* WMoO6 [R3m], -1% biaxial strain in the (0001) plane: vdW-DF-C09 directionally averaged hole effective mass (harmonic mean) 1.588 m_e
* As1 B4 Ga1 Sb4 [R3m, no. 160]: DFT (PBEsol) directionally averaged hole effective mass (harmonic mean) 0.210 m_e
* elemental nitrogen [P-1, no. 2], +1.5% uniaxial deformation along [010], cell otherwise fixed: DFT (LDA) (remark: doubtful) directionally averaged hole effective mass (harmonic mean) 5.027 m_e
* gadolinium orthoniobate [C2/c, no. 15], +2% uniaxial deformation along [010], cell otherwise fixed: DFT (r2SCAN) directionally averaged hole effective mass (harmonic mean) 1.657 m_e, max. atomic spin moment m_s 6.936 μB, strain energy E_s 3.278 meV atom⁻¹, axial stress under uniaxial loading (tensile positive) 4.032 GPa
* Cd1 Mg2 Se2 Te1 [Cmc21, no. 36]: LAK directionally averaged hole effective mass (harmonic mean) 0.588 m_e
* Ga1 N6 Sc5 [C2/m, no. 12], +1% (001) biaxial strain: MS1 directionally averaged hole effective mass (harmonic mean) 0.445 m_e
* HgBe3S3Se [Pmm2]: mBEEF directionally averaged hole effective mass (harmonic mean) 0.531 m_e
* ordered Mg0.375Hg0.625S [R3m, no. 160], under an applied pressure of 3 GPa: DFT (r2SCAN) directionally averaged hole effective mass (harmonic mean) 0.317 m_e
* AgGaS2 [R-3m]: DFT (r2SCAN) directionally averaged hole effective mass (harmonic mean) 0.580 m_e
* MgCdHgSe3 [C2221]: r²SCAN+D4 directionally averaged hole effective mass (harmonic mean) 0.285 m_e
* willemite-II trisilicon tetranitride [I-43d, no. 220]: DFT (r2SCAN) (remark: doubtful) directionally averaged hole effective mass (harmonic mean) 1.325 m_e
* Al1 Fe1 H6 K1 [P312, no. 149]: DFT (r2SCAN) (remark: doubtful) directionally averaged hole effective mass (harmonic mean) 9.171 m_e
* CdMnSe2 [Cm], -1.6% biaxial strain in the (001) plane: DFT (r2SCAN) (remark: doubtful) directionally averaged hole effective mass (harmonic mean) 0.433 m_e
* Cd1 O6 Sn4 Zn1 [Pm, no. 6]: DFT (r2SCAN) directionally averaged hole effective mass (harmonic mean) 1.397 m_e
* Li3PSe4 [Pmn21], -0.8% biaxial strain in the (010) plane: DFT (r2SCAN) directionally averaged hole effective mass (harmonic mean) 1.224 m_e, strain energy E_s 0.388 meV atom⁻¹, average in-plane normal stress (+ tensile, − compressive) -0.334 GPa
* Ba2N6IBr [Pm]: vdW-DF2 (remark: doubtful) directionally averaged hole effective mass (harmonic mean) 1.186 m_e
* Ag1 Cs3 K2 Sb2 [R-3m, no. 166], -1.2% (10-10) biaxial strain: AM05 (remark: doubtful) directionally averaged hole effective mass (harmonic mean) 1.220 m_e
* Hf2GeSiO8 [I-4], +1.5% biaxial strain in the (001) plane, other dimensions held: DFT (PBEsol) (remark: doubtful) directionally averaged hole effective mass (harmonic mean) 1.474 m_e
* Ga2 Se4 Te1 [I4/m, no. 87]: SCAN+rVV10 directionally averaged hole effective mass (harmonic mean) 0.922 m_e
* palmierite-type strontium orthovanadate, -1% (10-10) biaxial strain: DFT (PBEsol) (remark: doubtful) directionally averaged hole effective mass (harmonic mean) 2.003 m_e
* Cl6 La1 Li2 Rb1 [R-3, no. 148]: hybrid DFT (HSE06) (remark: doubtful) directionally averaged hole effective mass (harmonic mean) 1.593 m_e
* lutetium orthotantalate [Cmc21, no. 36], +2% axial strain in the [001] direction: DFT (PBEsol) directionally averaged hole effective mass (harmonic mean) 1.933 m_e, strain energy E_s 3.167 meV atom⁻¹, axial stress under uniaxial loading (tensile positive) 4.151 GPa
* Al3GaO4 [C2], -1% biaxial strain in the (001) plane: MS2 directionally averaged hole effective mass (harmonic mean) 1.054 m_e
* Ba1 Ca5 O6 [C2/m, no. 12], +3% (001) biaxial strain: DFT (PBEsol) (remark: doubtful) directionally averaged hole effective mass (harmonic mean) 0.926 m_e